With RPBE, we obtain for a lone Rh adatom on W(110) with 0.5 ML of O preadsorbed at threefold hollows in a (2×1) pattern (remark: the same calculation in r2SCAN+rVV10 missed its lab check on barriers; the adatom is metastable, as it's lower once it enters or rearranges the surface) a hopping barrier along the easiest diffusion direction of 0.903 eV and an Ea for hopping along the second-fastest diffusion direction of 1.933 eV.
Calculations on one Cu adatom on Cu(111) with substitutional Co at x = 0.25 in the first atomic layer with DFT-PBEsol (remark: not checked against measurements; the program warned about an electronic state; the added element's arrangement is assumed) yield a hopping barrier along the easiest diffusion direction of 0.191 eV.
With DFT-PBEsol, we obtain for a single Cu adatom on Ru(0001) under 3% of biaxial tension (remark: not checked against measurements) a hopping barrier along the easiest diffusion direction of 0.159 eV.
Calculations on a single Mo adatom on Ir(111) under 3% of biaxial tension with r²SCAN+rVV10 (remark: not checked against measurements; the program warned about an electronic state) yield a hopping barrier along the easiest diffusion direction of 0.631 eV.
Calculations on an isolated Cu adatom on 2 ML of pseudomorphic W on Mo(110) with r²SCAN+rVV10 (remark: not checked against measurements; the added element's arrangement is assumed) yield a hopping barrier along the easiest diffusion direction of 0.321 eV.